Simulation summary

[r2SCAN on r2SCAN+rVV10 geometries] hydroxyl-covered monoclinic HfO2(-111) with OH densities of 2.3 nm⁻² (terminal) and 2.3 nm⁻² (bridging), surface Hf atom (bonded to 6 O, and to O of the adsorbate; 1.8 Å below the adsorbate-free surface's top heavy atom) beside intact adsorbed H2O2, surface coverage 0.76 nm⁻²: Bader charge of Hf (ground state) = 2.66 e, Bader charge of Hf (with the core hole, counting its charge) = 2.80 e